Simulation summary

## gaseous TaMeCl4, name: tetrachloro(methyl)tantalum
PBE0-D3(BJ)//ωB97X-D3(BJ) results
remark: not checked against measurements
vertical ionization potential: 10.60 eV
adiabatic ionisation energy: 9.00 eV
vertical electron affinity (VEA): 1.88 eV
adiabatic electron affinity Eea: 2.11 eV
vertical detachment energy of the anion: 2.41 eV

## gaseous IrFCl3, name: trichlorofluoroiridium
PBE0-D3(BJ)//ωB97X-D3(BJ) results
remark: not checked against measurements; includes a large, rough spin-orbit shift
vertical ionization potential: 10.68 eV

## gaseous HfBr, name: hafnium monobromide
B2GP-PLYP-D3(BJ)//ωB97X-D3(BJ) results
remark: not checked against measurements; includes a large, rough spin-orbit shift; spin-contaminated
vertical ionization potential: 6.99 eV
adiabatic ionisation energy: 6.88 eV

## gaseous MoF(OH), name: fluoro(hydroxo)molybdenum
CCSD(T)//ωB97X-D3(BJ) results
remark: not checked against measurements
vertical ionization potential: 8.39 eV
adiabatic ionisation energy: 7.84 eV
vertical electron affinity (VEA): 0.87 eV

## gaseous MoF2(NH2), name: amidodifluoromolybdenum
B2GP-PLYP-D3(BJ)//ωB97X-D3(BJ) results
remark: not checked against measurements
vertical ionization potential: 8.79 eV
adiabatic ionisation energy: 8.40 eV

## gaseous TaO(OMe)3, name: trimethoxooxotantalum
r2SCAN-D4//ωB97X-D3(BJ) results
remark: not checked against measurements
vertical ionization potential: 9.39 eV
adiabatic ionisation energy: 9.13 eV

## gaseous AlMe2(NMe3), name: dimethyl(trimethylamine)aluminium
CCSD(T)//ωB97X-D3(BJ) results
remark: not checked against measurements
vertical ionization potential: 5.64 eV
adiabatic ionisation energy: 4.68 eV
adiabatic electron affinity Eea: 0.16 eV
vertical detachment energy of the anion: 0.74 eV

## gaseous ScFCl2, name: dichlorofluoroscandium
CCSD(T)//ωB97X-D3(BJ) results
remark: not checked against measurements
vertical ionization potential: 11.92 eV
adiabatic ionisation energy: 11.05 eV
vertical electron affinity (VEA): 1.28 eV
adiabatic electron affinity Eea: 1.46 eV
vertical detachment energy of the anion: 1.75 eV

## gaseous Cu(vtms), name: (vinyltrimethylsilane)copper
PBE0-D3(BJ)//ωB97X-D3(BJ) results
remark: not checked against measurements
vertical ionization potential: 5.95 eV
ionization energy (adiabatic, cation rearranged): 5.41 eV
vertical electron affinity (VEA): 0.33 eV
EA (adiabatic, anion made up of loosely associated fragments): 0.97 eV
vertical detachment energy (VDE) of the anion as a loosely bound fragment complex: 1.29 eV

## gaseous CoH(CO), name: carbonylhydridocobalt
ωB97M-V//ωB97X-D3(BJ) results
remark: not checked against measurements
vertical ionization potential: 8.71 eV

## gaseous SiH2(SH), name: dihydrido(sulfanyl)silicon
B2GP-PLYP-D3(BJ)//ωB97X-D3(BJ) results
remark: not checked against measurements
vertical ionization potential: 8.13 eV
adiabatic ionisation energy: 7.24 eV
vertical electron affinity (VEA): 0.85 eV
adiabatic electron affinity Eea: 1.61 eV
vertical detachment energy of the anion: 2.25 eV

## gaseous WClBr3, name: tribromochlorotungsten
PBE0-D3(BJ)//ωB97X-D3(BJ) results
remark: not checked against measurements
vertical ionization potential: 8.04 eV
adiabatic ionisation energy: 7.85 eV
vertical electron affinity (VEA): 1.71 eV
adiabatic electron affinity Eea: 2.23 eV
vertical detachment energy of the anion: 2.79 eV

## gaseous MgCl(NEt2), name: chloro(diethylamido)magnesium
r2SCAN-D4//ωB97X-D3(BJ) results
remark: not checked against measurements
vertical ionization potential: 7.46 eV
adiabatic ionisation energy: 7.21 eV
adiabatic electron affinity Eea: 0.67 eV
vertical detachment energy of the anion: 1.62 eV

## gaseous SnMe2I, name: iododimethyltin
ωB97M-V//ωB97X-D3(BJ) results
remark: not checked against measurements
vertical ionization potential: 7.65 eV
adiabatic ionisation energy: 6.82 eV
adiabatic electron affinity Eea: 2.46 eV

## gaseous ZrCpBr2, name: dibromo(cyclopentadienyl)zirconium
r2SCAN-D4//ωB97X-D3(BJ) results
remark: not checked against measurements
vertical ionization potential: 6.88 eV
adiabatic ionisation energy: 6.84 eV
vertical electron affinity (VEA): 0.82 eV

## gaseous WO2F2, name: difluorodioxotungsten
PBE0-D3(BJ)//ωB97X-D3(BJ) results
remark: not checked against measurements
vertical ionization potential: 12.07 eV
adiabatic ionisation energy: 11.76 eV
vertical electron affinity (VEA): 0.56 eV
adiabatic electron affinity Eea: 1.66 eV
vertical detachment energy of the anion: 2.77 eV

## gaseous OsH, name: osmium monohydride
CCSD(T)//ωB97X-D3(BJ) results
remark: not checked against measurements
vertical ionization potential: 8.14 eV
adiabatic ionisation energy: 8.14 eV

## gaseous ZnEt(NCO), name: ethyl(isocyanato)zinc
PBE0-D3(BJ)//ωB97X-D3(BJ) results
remark: not checked against measurements
vertical ionization potential: 10.01 eV
adiabatic ionisation energy: 9.47 eV
adiabatic electron affinity Eea: 0.30 eV
vertical detachment energy of the anion: 1.35 eV

## gaseous CrOF3, name: trifluorooxochromium
B2GP-PLYP-D3(BJ)//ωB97X-D3(BJ) results
remark: not checked against measurements; the double hybrid and the other functionals disagree; spin-contaminated
vertical ionization potential: 8.71 eV
adiabatic ionisation energy: 8.67 eV
vertical electron affinity (VEA): 4.13 eV
adiabatic electron affinity Eea: 4.84 eV

## gaseous RhMeCl, name: chloro(methyl)rhodium
ωB97M-V//ωB97X-D3(BJ) results
remark: not checked against measurements
vertical ionization potential: 8.90 eV
adiabatic ionisation energy: 8.78 eV
vertical electron affinity (VEA): 1.55 eV
adiabatic electron affinity Eea: 2.14 eV
vertical detachment energy of the anion: 2.74 eV

## gaseous Ag(NH3), name: amminesilver
CCSD(T)//ωB97X-D3(BJ) results
remark: not checked against measurements
vertical ionization potential: 6.05 eV
adiabatic ionisation energy: 5.85 eV
vertical electron affinity (VEA): 0.64 eV
EA (adiabatic, anion made up of loosely associated fragments): 1.28 eV
vertical detachment energy (VDE) of the anion as a loosely bound fragment complex: 1.51 eV

## gaseous Si(NH2)(OMe), name: amido(methoxo)silicon
PBE0-D3(BJ)//ωB97X-D3(BJ) results
remark: not checked against measurements
vertical ionization potential: 8.75 eV
adiabatic ionisation energy: 8.21 eV

## gaseous BMe2(CH2tBu), name: dimethyl(neopentyl)borane
r2SCAN-D4//ωB97X-D3(BJ) results
remark: this method's mean absolute error is over its lab check's limit
vertical ionization potential: 9.41 eV

## gaseous YHEt2, name: diethylhydridoyttrium
B2GP-PLYP-D3(BJ)//ωB97X-D3(BJ) results
remark: not checked against measurements
vertical ionization potential: 8.00 eV
ionization energy (adiabatic, cation rearranged): 7.23 eV
adiabatic electron affinity including structural rearrangement of the anion: 0.53 eV
anion VDE (rearranged anion structure): 0.86 eV

## gaseous GaH2(PH3), name: dihydrido(phosphine)gallium
B2GP-PLYP-D3(BJ)//ωB97X-D3(BJ) results
remark: not checked against measurements
vertical ionization potential: 6.67 eV
adiabatic ionisation energy: 5.84 eV
vertical electron affinity (VEA): 0.40 eV
adiabatic electron affinity Eea: 0.88 eV
vertical detachment energy of the anion: 1.28 eV

## gaseous GeF2(OH), name: difluoro(hydroxo)germanium
B2GP-PLYP-D3(BJ)//ωB97X-D3(BJ) results
remark: not checked against measurements
vertical ionization potential: 10.49 eV
adiabatic ionisation energy: 9.19 eV
vertical electron affinity (VEA): 2.41 eV
adiabatic electron affinity Eea: 3.30 eV
vertical detachment energy of the anion: 4.10 eV

## gaseous ZnO, name: zinc monoxide
r2SCAN-D4//ωB97X-D3(BJ) results
remark: not checked against measurements; not a one-electron transition, so may not be a spectrum's first strong band; the neutral has a lower form
vertical ionization potential: 9.12 eV

## gaseous NbMe2, name: dimethylniobium
ωB97M-V//ωB97X-D3(BJ) results
remark: not checked against measurements
vertical ionization potential: 6.84 eV
adiabatic ionisation energy: 6.64 eV
vertical electron affinity (VEA): 0.52 eV

## gaseous RhF(CO)2, name: dicarbonylfluororhodium
B2GP-PLYP-D3(BJ)//ωB97X-D3(BJ) results
remark: not checked against measurements
vertical ionization potential: 9.89 eV
adiabatic ionisation energy: 9.73 eV
vertical electron affinity (VEA): 1.73 eV
adiabatic electron affinity Eea: 2.24 eV
vertical detachment energy of the anion: 2.77 eV

## gaseous Ir(O2CH)3, name: tris(formato)iridium
PBE0-D3(BJ)//ωB97X-D3(BJ) results
remark: not checked against measurements
vertical ionization potential: 8.74 eV
adiabatic ionisation energy: 8.59 eV
adiabatic electron affinity Eea: 1.81 eV
vertical detachment energy of the anion: 3.33 eV

## gaseous InBr3(NHMe2), name: tribromo(dimethylamine)indium
PBE0-D3(BJ)//ωB97X-D3(BJ) results
remark: not checked against measurements
vertical ionization potential: 9.60 eV
IP_ad (cation is a complex of weakly interacting fragments): 8.86 eV
vertical electron affinity (VEA): 0.34 eV
adiabatic electron affinity Eea: 1.56 eV
vertical detachment energy of the anion: 2.57 eV

## gaseous OEt, name: ethoxyl radical
B2GP-PLYP-D3(BJ)//ωB97X-D3(BJ) results
remark: not checked against measurements; a structure keeps a stray imaginary mode
vertical ionization potential: 10.41 eV
ionization energy (adiabatic, cation rearranged): 6.29 eV
vertical electron affinity (VEA): 1.46 eV